First-principles data

r²SCAN run on Ba4CaAl5Sn (#187) finished: interband contribution to ε2 at 3 eV = 14, interband contribution to ε2 at 5 eV = 4.5
r²SCAN run on Hf3TaAl2C2 (P3m1) finished: interband contribution to ε2 at 0.5 eV = 45, interband contribution to ε2 at 0.75 eV = 29, interband contribution to ε2 at 1 eV = 24, interband contribution to ε2 at 1.25 eV = 20, interband contribution to ε2 at 1.5 eV = 20, interband contribution to ε2 at 2 eV = 15
r²SCAN run on SrSnGe (#194) finished: interband contribution to ε2 at 3 eV = 21, interband contribution to ε2 at 5 eV = 6.9
r²SCAN run on YMgB (#63) finished: interband contribution to ε2 at 3 eV = 8.5, interband contribution to ε2 at 5 eV = 4.0
r²SCAN run on Sc6Mg2CO (Fm-3m) finished: interband contribution to ε2 at 3 eV = 15, interband contribution to ε2 at 5 eV = 3.9
r²SCAN run on V2RuIr5 (#55) finished: interband contribution to ε2 at 3 eV = 30, interband contribution to ε2 at 5 eV = 9.4
r²SCAN run on Sr2Ga2Sn3 (C2/m) finished: interband contribution to ε2 at 3 eV = 18, interband contribution to ε2 at 5 eV = 4.9
r²SCAN run on Bi2Rh2O7 pyrochlore finished: interband contribution to ε2 at 3 eV = 4.6, interband contribution to ε2 at 5 eV = 11